Calculated properties

Crystal	Space group	Functional	Result
Zr5Co	Cm, no. 8	DFT-r2SCAN	zirconium 4d occupation number per atom 3.1; centre of gravity of the occupied Zr 4d states with respect to the Fermi energy -1.52 eV; cobalt 3d occupation number per atom 7.8; centre of gravity of the occupied Co 3d states with respect to the Fermi energy -2.10 eV
SrLaAgS3	Cmcm, no. 63	r2SCAN+rVV10	conduction-band effective mass along a 0.62 mₑ; electron mass parallel to the b-axis 1.3 mₑ; effective mass of electrons along the crystallographic c axis 1.5 mₑ
TiCo3B2	P6/mmm, no. 191	DFT-r2SCAN	partial DOS of Ti 3d states at EF per eV and Ti atom 0.56; partial DOS of Co 3d states at EF per eV and Co atom 0.52; partial DOS of B 2p states at EF per eV and B atom 0.16
C14H12N2O6Zn	C2/c	r2SCAN+rVV10	carbon 2p occupation number per atom 2.6; occupied C 2p band centre relative to the VBM -4.85 eV; oxygen 2p occupation number per atom 4.9; occupied O 2p band centre relative to the VBM -4.09 eV